Computed values

Cu$_2$Ag (I4/mmm) by DFT (r2SCAN) → bulk modulus 133 GPa
ordered Hf$_{0.25}$Ti$_{0.75}$O$_2$ (11$\bar{2}$) surface (P$\bar{1}$) by r²SCAN+rVV10 → surface energy 1.33 J/m2